First-principles data

r2SCAN meta-GGA gives Nb in fcc Ir at the Σ = 11 symmetric tilt boundary, GB plane (113), rotation axis [1-10] (0.86 nm² per solute atom) (remark: not checked against measurements) a free-surface segregation energy from a substitutional site in bulk Ir (negative if bound) (solute left where the cleavage finds it) of 0.33 eV.